{"compound": "hydroxylated anatase TiO₂ (001) facet with 4.7 singly coordinated OH groups per nm²", "system": "Ti atom (in C6H16N2Ti; bonded to 2 N, and to 2 O of the surface) of the adsorbed product of the step O-H* + O-Ti(NEtMe)3* → (O)2Ti(NEtMe)2* + HNEtMe (earlier: Ti(NEtMe)4 binds at O-H and loses NEtMe as HNEtMe), adsorption density 0.78 nm⁻²", "method": "r²SCAN ΔSCF on r²SCAN+rVV10 geometries", "remark": "its lab check passed, but had no case like this; the real surface's full reconstruction is left out; the product may have lower forms; less sure for a transition metal in a compound", "Ti 2p3/2 BE shift from the substrate signal [eV]": -1.68, "Ti 2p3/2 CLS in the initial-state approximation, relative to the substrate peak [eV]": -1.86, "final-state (screening) contribution to the Ti 2p3/2 binding energy shift from the substrate line [eV]": 0.18}
{"compound": "clean (001) face of TiSi₂ in the C54 structure", "system": "surface Ti atom (bonded to 8 Si, and to N of the adsorbate; 0.2 Å above the adsorbate-free surface's top heavy atom; one of 2 alike) beside intact adsorbed Hf(NEtMe)4, adsorption density 0.64 nm⁻²", "method": "RPBE ΔSCF on r²SCAN+rVV10 geometries", "remark": "its lab check passed, but had no case like this; the thin slab distorts; the surface is metastable, as it has a lower form", "Ti 2p3/2 BE shift from the substrate signal [eV]": 0.77}